Simulation summary

bare alpha-Al2O3 (0001), surface Al atom (bonded to 3 O, and to O of the adsorbate; 0.2 Å above the adsorbate-free surface's top heavy atom) beside reacted SiMe3(OMe) (split into C3H9OSi (on Al and O) and CH3 (on Al)), adsorbed at a surface density of 0.73 × 10¹⁴ per cm² | r2SCAN ΔSCF on r2SCAN+rVV10 geometries (remark: its lab check passed, but had no case like this; its calibration, in a metal, may not carry over; other products may be lower) | Al 2p3/2 binding energy (referenced to the vacuum level of the adsorbate-free surface, calibrated to one measured line): 78.52 eV
bare AlN(10-10) surface, surface Al atom (bonded to 3 N, and to Cl of the adsorbate; 0.1 Å above the adsorbate-free surface's top heavy atom) beside reacted MoO2Cl2 (split into ClMoO2 (on Al and N) and Cl (on Al)), adsorbed at a surface density of 1.08 × 10¹⁴ per cm² | HSE06 ΔSCF on r2SCAN+rVV10 geometries (remark: its lab check passed, but had no case like this; its calibration, in a metal, may not carry over; other products may be lower) | Al 2p3/2 binding energy (referenced to the vacuum level of the adsorbate-free surface, calibrated to one measured line): 77.36 eV
bare NiAl(110) surface, surface Al atom (bonded to 6 Ni and 4 Al, and to Ga of the adsorbate; 0.1 Å above the adsorbate-free surface's top heavy atom) beside intact adsorbed GaEt3, adsorbed at a surface density of 1.08 × 10¹⁴ per cm² | r2SCAN ΔSCF on r2SCAN+rVV10 geometries (remark: its lab check passed, but had no case like this; its calibration, in a metal, may not carry over; at best metastable, as a reacted form is lower) | Al 2p3/2 binding energy (referenced to the Fermi level, calibrated to one measured line): 72.76 eV